Calculated properties

With DFT (r2SCAN), we obtain for antipolar orthorhombic (Pbca) Hf0.5Zr0.5O2 with Ce on 3.12% of the cation sites (stress-free, one quasi-random Zr16Hf15CeO64 cell) a short lattice constant of the pseudocubic cell of 5.042 angstrom, an intermediate pseudo-cubic cell parameter of 5.094 angstrom and a longest edge of the pseudocubic cell of 5.259 angstrom. Calculations on the aqueous equilibrium [Al(H2O)6]³⁺ + C3H6NO3⁻ ⇌ [Al(C3H6NO3)(H2O)4]²⁺ + 2 H2O (ligand, in any protonation state: L-serinate) with r2SCAN-D4/SMD//B3LYP-D4 with 12 explicit outer waters (remark: the same calculation in ωB97M-V/SMD missed its lab check; the method's mean absolute error on like measurements is 1.9 log units) yield a log10 K_assoc at T = 25 °C of 6.5. With r2SCAN-D4/SMD//B3LYP-D4, we obtain for Si-N bond breaking by H2O (NH3-assisted, aqueous, Si3N4 cluster model Si(OH)3-NHSiH3) (extra explicit waters: 3, etchant: 1 M, mechanism: associative) (remark: this method missed its lab check) a Gibbs free energy of the product complex relative to the separated reactants at 25 °C of -28.5 kJ/mol. Calculations on the aqueous cleavage of the Si-O bond of Si(CH3)3-OSi(OH)3 (a cluster model of a silylated oxide or low-k film) by acid hydrolysis with H3O⁺ (direct mechanism with no adduct intermediate, 3 additional explicit waters, etchant concentration 1 mol/L) with ωB97M-V/SMD//B3LYP-D4 (remark: this method missed its lab check; probably too high, as the hydronium must stay beside the bond) yield a free energy of activation ΔG_act (25 °C, max. rise from reactants or any prior minimum) of 93.3 kJ/mol, a log10 k (Eyring, per bond, k in s⁻¹, 25 °C, 1 M etchant) of -3.6 and an Eyring log(k2/M⁻¹ s⁻¹) per bond at 25 °C and infinite dilution of -3.6.